DFT results

| Formula | Symmetry | Functional | Result |
|---|---|---|---|
| Ba2PbAmO6 | P-1 | r2SCAN | mean Bader basin volume V_Bader of Ba 23.7 Å³; mean Bader basin volume V_Bader of Pb 13.7 Å³; mean Bader basin volume V_Bader of Am 15.1 Å³; mean Bader basin volume V_Bader of O 14.4 Å³ |
| manganese diselenide | #64 | r2SCAN+rVV10 | mean Bader basin volume V_Bader of Mn 10.2 Å³; mean Bader basin volume V_Bader of Se 27.0 Å³ |
| MoTa2Si6 | #21 | r2SCAN | mean Bader basin volume V_Bader of Ta 13.6 Å³; mean Bader basin volume V_Bader of Mo 14.7 Å³; mean Bader basin volume V_Bader of Si 14.1 Å³ |
| Nb4SnC2P | P-6m2 | r2SCAN | mean Bader basin volume V_Bader of Nb 13.0 Å³; mean Bader basin volume V_Bader of Sn 24.7 Å³; mean Bader basin volume V_Bader of C 11.7 Å³; mean Bader basin volume V_Bader of P 18.3 Å³ |
| MnZrAs | #139 | r2SCAN | mean Bader basin volume V_Bader of Zr 15.2 Å³; mean Bader basin volume V_Bader of Mn 13.1 Å³; mean Bader basin volume V_Bader of As 22.6 Å³ |
| Rb3LaHo2Se6 | C2/m | r2SCAN+rVV10 | mean Bader basin volume V_Bader of Rb 28.4 Å³; mean Bader basin volume V_Bader of La 22.0 Å³; mean Bader basin volume V_Bader of Ho 16.4 Å³; mean Bader basin volume V_Bader of Se 38.7 Å³ |
| Mg3Cu8Zn | R3m | r2SCAN | mean Bader basin volume V_Bader of Mg 6.1 Å³; mean Bader basin volume V_Bader of Cu 16.3 Å³; mean Bader basin volume V_Bader of Zn 16.1 Å³ |
| quadruple perovskite V4Cu3NaO12 | - | r2SCAN | mean Bader basin volume V_Bader of Na 7.3 Å³; mean Bader basin volume V_Bader of Cu 9.1 Å³; mean Bader basin volume V_Bader of V 6.5 Å³; mean Bader basin volume V_Bader of O 10.6 Å³ |
| La3Au7Si4 | C2/m | r2SCAN | mean Bader basin volume V_Bader of La 20.5 Å³; mean Bader basin volume V_Bader of Au 22.3 Å³; mean Bader basin volume V_Bader of Si 16.4 Å³ |
| GaAgCu6 | #187 | r2SCAN | mean Bader basin volume V_Bader of Cu 11.9 Å³; mean Bader basin volume V_Bader of Ag 15.4 Å³; mean Bader basin volume V_Bader of Ga 13.4 Å³ |
| Ca2SbS | #166 | r2SCAN+rVV10 | mean Bader basin volume V_Bader of Ca 14.1 Å³; mean Bader basin volume V_Bader of Sb 45.4 Å³; mean Bader basin volume V_Bader of S 33.3 Å³ |
| CaSr3Ba2Te6 | #12 | r2SCAN+rVV10 | mean Bader basin volume V_Bader of Ba 28.5 Å³; mean Bader basin volume V_Bader of Sr 20.9 Å³; mean Bader basin volume V_Bader of Ca 16.1 Å³; mean Bader basin volume V_Bader of Te 53.9 Å³ |
| CaPtAgGa2 | P4/nmm | r2SCAN | mean Bader basin volume V_Bader of Ca 14.2 Å³; mean Bader basin volume V_Bader of Pt 27.7 Å³; mean Bader basin volume V_Bader of Ag 22.6 Å³; mean Bader basin volume V_Bader of Ga 16.8 Å³ |
| AlPd6Sc5 | #71 | r2SCAN | mean Bader basin volume V_Bader of Sc 10.6 Å³; mean Bader basin volume V_Bader of Pd 23.8 Å³; mean Bader basin volume V_Bader of Al 10.7 Å³ |
| Sn2Ir2Ba2N | #12 | r2SCAN | mean Bader basin volume V_Bader of Ba 27.7 Å³; mean Bader basin volume V_Bader of Ir 27.5 Å³; mean Bader basin volume V_Bader of Sn 28.6 Å³; mean Bader basin volume V_Bader of N 12.8 Å³ |
| Ag3BO3 | R-3c | r2SCAN | mean Bader basin volume V_Bader of Ag 18.5 Å³; mean Bader basin volume V_Bader of B 1.6 Å³; mean Bader basin volume V_Bader of O 12.7 Å³ |
| Fr4RhO4 | C2/m | r2SCAN+rVV10 | mean Bader basin volume V_Bader of Fr 36.9 Å³; mean Bader basin volume V_Bader of Rh 17.9 Å³; mean Bader basin volume V_Bader of O 15.8 Å³ |
| NdRh2P2 | P4/nmm | r2SCAN | mean Bader basin volume V_Bader of Nd 17.9 Å³; mean Bader basin volume V_Bader of Rh 16.7 Å³; mean Bader basin volume V_Bader of P 15.6 Å³ |
| La8SiAs5 | #82 | r2SCAN+rVV10 | mean Bader basin volume V_Bader of La 24.2 Å³; mean Bader basin volume V_Bader of Si 33.0 Å³; mean Bader basin volume V_Bader of As 32.6 Å³ |
| InLiNaF5 | #15 | r2SCAN | mean Bader basin volume V_Bader of Na 9.4 Å³; mean Bader basin volume V_Bader of Li 2.9 Å³; mean Bader basin volume V_Bader of In 11.1 Å³; mean Bader basin volume V_Bader of F 17.0 Å³ |
| Zr3SiO | #63 | r2SCAN | mean Bader basin volume V_Bader of Zr 16.0 Å³; mean Bader basin volume V_Bader of Si 23.6 Å³; mean Bader basin volume V_Bader of O 11.0 Å³ |
| InHg2Ca3 | #123 | r2SCAN | mean Bader basin volume V_Bader of Ca 15.2 Å³; mean Bader basin volume V_Bader of Hg 38.2 Å³; mean Bader basin volume V_Bader of In 40.7 Å³ |
| NiZnSn | F-43m | r2SCAN | mean Bader basin volume V_Bader of Ni 14.9 Å³; mean Bader basin volume V_Bader of Zn 14.6 Å³; mean Bader basin volume V_Bader of Sn 21.3 Å³ |
| AgCu2F5 | P21/m | r2SCAN+U | mean Bader basin volume V_Bader of Ag 17.2 Å³; mean Bader basin volume V_Bader of Cu 9.1 Å³; mean Bader basin volume V_Bader of F 13.0 Å³ |
| PbIn2NpCl8 | P2/m | r2SCAN+U | mean Bader basin volume V_Bader of Pb 25.8 Å³; mean Bader basin volume V_Bader of In 32.5 Å³; mean Bader basin volume V_Bader of Np 18.6 Å³; mean Bader basin volume V_Bader of Cl 34.8 Å³ |
| Au2Fr2P2Se6 | #12 | r2SCAN+rVV10 | mean Bader basin volume V_Bader of Fr 40.4 Å³; mean Bader basin volume V_Bader of Au 31.9 Å³; mean Bader basin volume V_Bader of P 14.8 Å³; mean Bader basin volume V_Bader of Se 32.5 Å³ |
| Pt5Co3 | #123 | r2SCAN | mean Bader basin volume V_Bader of Co 9.8 Å³; mean Bader basin volume V_Bader of Pt 16.3 Å³ |
| InRuLa3 | #194 | r2SCAN | mean Bader basin volume V_Bader of La 26.8 Å³; mean Bader basin volume V_Bader of Ru 24.5 Å³; mean Bader basin volume V_Bader of In 45.8 Å³ |
| GaNi3V2 | #65 | r2SCAN | mean Bader basin volume V_Bader of V 10.1 Å³; mean Bader basin volume V_Bader of Ni 13.2 Å³; mean Bader basin volume V_Bader of Ga 12.9 Å³ |
| RuRhTe4 | #14 | r2SCAN | mean Bader basin volume V_Bader of Rh 18.0 Å³; mean Bader basin volume V_Bader of Ru 17.6 Å³; mean Bader basin volume V_Bader of Te 24.9 Å³ |
| SrMgAsF | P4/nmm | r2SCAN | mean Bader basin volume V_Bader of Sr 18.3 Å³; mean Bader basin volume V_Bader of Mg 6.4 Å³; mean Bader basin volume V_Bader of As 43.6 Å³; mean Bader basin volume V_Bader of F 14.8 Å³ |
| C4H6N6O6 | #2 | r2SCAN+rVV10 | mean Bader basin volume V_Bader of C 7.5 Å³; mean Bader basin volume V_Bader of H 1.9 Å³; mean Bader basin volume V_Bader of O 15.9 Å³; mean Bader basin volume V_Bader of N 10.6 Å³ |